DFT results

Formula, Symmetry, System, Method, Remark, Result, expt.
cubic Sr2Au6In, "Fm-3m, #225", at a pressure of 2 GPa, BLYP, -, "near-Fermi-level density of states (DOS, window half-width ≈ 0.2 eV) 0.241 states/eV per atom", -
tetragonal Nb3B2, "P4/mbm, #127", -, DFT (LDA), -, "near-Fermi-level density of states (DOS, window half-width ≈ 0.2 eV) 0.298 states/eV per atom", -
cubic Au7Co, "Fm-3m, #225", in the unit cell of Ir7Co, DFT-HSE06, -, "near-Fermi-level density of states (DOS, window half-width ≈ 0.2 eV) 0.254 states/eV per atom; spin polarisation of the electronic states near the Fermi level -6.36 %; elastic constant C11 458.0 GPa; elastic constant C12 402.7 GPa; elastic constant C44 108.7 GPa; highest spin moment of any atom 2.011 μB", -
tetragonal NiCu3Al, "I4mm, #107", -, DFT-PBEsol, -, "near-Fermi-level density of states (DOS, window half-width ≈ 0.2 eV) 0.443 states/eV per atom", -
tetragonal Nb4W5Co, "P4/mmm, #123", -, DFT-r2SCAN, -, "near-Fermi-level density of states (DOS, window half-width ≈ 0.2 eV) 0.514 states/eV per atom; spin polarisation of the electronic states near the Fermi level 8.83 %; highest spin moment of any atom 1.778 μB", -
tetragonal Ba4Mg3Al, "P4/mmm, #123", -, DFT-HSE06, -, "near-Fermi-level density of states (DOS, window half-width ≈ 0.2 eV) 0.810 states/eV per atom", -
SnZn4Se2Te3, R3m, -, DFT-PBEsol, doubtful, "near-Fermi-level density of states (DOS, window half-width ≈ 0.2 eV) 0.157 states/eV per atom", -
tetragonal Fe4AlSi3, "P4/mmm, #123", -, WC, -, "near-Fermi-level density of states (DOS, window half-width ≈ 0.2 eV) 0.437 states/eV per atom", -
trigonal IrCu4Ag, "P3m1, #156", uniaxial strain ∥ [11-20]: +2%, DFT (LDA), "doubtful: the average over energy may be far from the value at the Fermi level itself, and can even change the other way", "near-Fermi-level density of states (DOS, window half-width ≈ 0.2 eV) 0.501 states/eV per atom", -
rhombohedral ScRh2Ga4, "R-3m, #166", -, rVV10, -, "near-Fermi-level density of states (DOS, window half-width ≈ 0.2 eV) 0.522 states/eV per atom", -
orthorhombic FeGaAl, "Pmmm, #47", -, WC, -, "near-Fermi-level density of states (DOS, window half-width ≈ 0.2 eV) 0.716 states/eV per atom; average electron speed at the Fermi level 3.805 10⁵ m/s; highest spin moment of any atom 0.000 μB", -
tetragonal VCoGe2, "P4/nmm, #129", +0.5% equibiaxial strain in (001), HISS, -, "near-Fermi-level density of states (DOS, window half-width ≈ 0.2 eV) 0.237 states/eV per atom", -
cubic MnAl, "Pm-3m, #221", -, WC, -, "near-Fermi-level density of states (DOS, window half-width ≈ 0.2 eV) 1.032 states/eV per atom; average electron speed at the Fermi level 2.661 10⁵ m/s; spin polarisation of the electronic states near the Fermi level -82.34 %; highest spin moment of any atom 1.825 μB", "MnAl (τ, P4/mmm): ordered moment 1.94 μB (for Mn)"
Hf2MnOs3, R-3m, -, DFT-r2SCAN, -, "near-Fermi-level density of states (DOS, window half-width ≈ 0.2 eV) 0.631 states/eV per atom; spin polarisation of the electronic states near the Fermi level -2.55 %; highest spin moment of any atom 3.050 μB", -
Pb2FeNbO6, Fm-3m, +0.8% uniaxial strain along [110], DFT-PBEsol, not the ground state; doubtful: two programs disagree under PBEsol, "near-Fermi-level density of states (DOS, window half-width ≈ 0.2 eV) 0.194 states/eV per atom", -
Dy2CuGa, P4/mmm, -, HISS, not the ground state, "near-Fermi-level density of states (DOS, window half-width ≈ 0.2 eV) 0.489 states/eV per atom; spin polarisation of the electronic states near the Fermi level 14.70 %; highest spin moment of any atom 5.088 μB", -
orthorhombic TaMoCo3Al3, "Pmm2, #25", -, AM05, -, "near-Fermi-level density of states (DOS, window half-width ≈ 0.2 eV) 0.933 states/eV per atom; spin polarisation of the electronic states near the Fermi level -11.15 %; highest spin moment of any atom 0.766 μB", -
beta-W-type Nb3In, -, +2% equibiaxial strain in (001), SCAN, -, "near-Fermi-level density of states (DOS, window half-width ≈ 0.2 eV) 1.421 states/eV per atom", -
tetragonal CrPt4Ni3, "I4/mmm, #139", uniaxial strain ∥ [001]: -1.2%, DFT-HSE06, -, "near-Fermi-level density of states (DOS, window half-width ≈ 0.2 eV) 0.384 states/eV per atom; spin polarisation of the electronic states near the Fermi level -44.49 %; highest spin moment of any atom 3.010 μB", -
MoRh3Al2, P4/mmm, -, r2SCAN-L, "doubtful: the average over energy may be far from the value at the Fermi level itself, and can even change the other way", "near-Fermi-level density of states (DOS, window half-width ≈ 0.2 eV) 0.397 states/eV per atom", -
tetragonal YFeIrSi2, "I-4m2, #119", -2% equibiaxial strain in (001), optB88-vdW, -, "near-Fermi-level density of states (DOS, window half-width ≈ 0.2 eV) 0.504 states/eV per atom", -
hexagonal TiPt2CoGe2, "P-6m2, #187", at a pressure of 6 GPa, DFT-HSE06, -, "near-Fermi-level density of states (DOS, window half-width ≈ 0.2 eV) 0.352 states/eV per atom; spin polarisation of the electronic states near the Fermi level 7.22 %; highest spin moment of any atom 1.900 μB", -
rock-salt CdTe, Fm-3m, -1.5% biaxial strain in the (111) plane, optB88-vdW, -, "near-Fermi-level density of states (DOS, window half-width ≈ 0.2 eV) 0.500 states/eV per atom; average electron speed at the Fermi level 5.636 10⁵ m/s", -
RuCo2CuAl4, I4/mmm, +1.5% biaxial strain in the (001) plane, WC, -, "near-Fermi-level density of states (DOS, window half-width ≈ 0.2 eV) 0.485 states/eV per atom", -
ScTiP2, R-3m, on the lattice of ScHfP2, DFT (LDA), -, "near-Fermi-level density of states (DOS, window half-width ≈ 0.2 eV) 0.547 states/eV per atom; average electron speed at the Fermi level 4.071 10⁵ m/s", -
Co2RhNi2Al5, Amm2, -0.5% biaxial strain in the (010) plane, DFT-r2SCAN, -, "near-Fermi-level density of states (DOS, window half-width ≈ 0.2 eV) 0.487 states/eV per atom; E(ε) − E(0) 0.770 meV per atom; mean in-plane stress σ_∥ (positive = tensile) -2.084 GPa", -
tetragonal Ti4CrN4, "I4/m, #87", +3.6% equibiaxial strain in (001), HISS, -, "near-Fermi-level density of states (DOS, window half-width ≈ 0.2 eV) 0.279 states/eV per atom; spin polarisation of the electronic states near the Fermi level 14.23 %; highest spin moment of any atom 3.031 μB; E(ε) − E(0) 33.92 meV per atom; mean in-plane stress σ_∥ (positive = tensile) 13.64 GPa", -
BaIrPb, P4/nmm, -, DFT-HSE06, -, "near-Fermi-level density of states (DOS, window half-width ≈ 0.2 eV) 0.469 states/eV per atom", -
RuCu3Al3, R3m, "+2% uniaxial strain along [11-20], other dimensions held", optPBE-vdW, -, "near-Fermi-level density of states (DOS, window half-width ≈ 0.2 eV) 0.535 states/eV per atom", -
Pd2Si, P63/mmc, at 5 GPa, vdW-DF, -, "near-Fermi-level density of states (DOS, window half-width ≈ 0.2 eV) 0.427 states/eV per atom", -
Nb3TaTi4, P4/mmm, on the lattice of Nb3TaMo4, LDA (VWN), -, "near-Fermi-level density of states (DOS, window half-width ≈ 0.2 eV) 1.867 states/eV per atom", -
monoclinic HfSnS3Se, "Cm, #8", uniaxial strain ∥ [010]: -2.4%, r2SCAN+D3(BJ), -, "near-Fermi-level density of states (DOS, window half-width ≈ 0.2 eV) 0.078 states/eV per atom; E(ε) − E(0) 5.795 meV per atom; uniaxial tensile stress (negative in compression) -3.065 GPa", -